Calculated properties

orthorhombic Hf0.5Zr0.5O2 between W(001) electrodes with 6.0 more O per nm², W atom (bonded to 1 O at 2.29 Å and 11 W at 2.72 to 3.32 Å; 2.9 Å from the defect's centre; 1.4 Å into the electrode from the electrode's outer plane that the polarization points towards) at a W vacancy (in the electrode's outer plane that the polarization points towards) in a stack; r²SCAN ΔSCF (remark: atoms' shifts narrowly missed their lab check; one small model of the interface; the stack has a lower, rebuilt form; includes a wider rearrangement of the stack; atoms move off their sites); core-level W 4f7/2 binding energy (from the Fermi level, calibrated to one measured line): 31.23 eV; core-level W 4f binding-energy shift (relative to the mean line inside the electrode without the defect): 0.25 eV
adsorbate-free W (110) facet, surface W atom (bonded to 10 W, and to O of the adsorbate; 0.1 Å above the adsorbate-free surface's top heavy atom; one of 3 alike) beside intact adsorbed CF3COOH, coverage 0.88 per nm²; r²SCAN ΔSCF on r²SCAN+rVV10 geometries (remark: its lab check passed, but had no case like this); core-level W 4f7/2 binding energy (from the Fermi level, calibrated to one measured line): 31.39 eV; core-level W 4f7/2 binding-energy shift (relative to the substrate's own line): 0.00 eV; initial-state part of the W 4f7/2 shift (relative to the substrate's own line): 0.18 eV; final-state (screening) part of the W 4f7/2 shift (relative to the substrate's own line): -0.18 eV